{"formula": "KAu4In6", "sg": "P-6m2", "xc": "PET-OMAD-S (machine-learned potential)", "E_form [eV/atom]": -0.28}
{"formula": "Nb1 P2 Ta1", "sg": "Pmm2, no. 25", "xc": "DFT-PBE", "E_form [eV/atom]": -0.99}